Simulation summary

| Formula | Space group | Case | Method | Atomic volume [Å3/atom] |
|---|---|---|---|---|
| YPd$_4$Cu$_2$Cd | R$\bar{3}$m | - | PBEsol | 15.7 |
| Mn$_2$Fe$_3$Tl$_4$ | P$\bar{3}$m1 | external pressure of 12 GPa | PBEsol | 15.1 |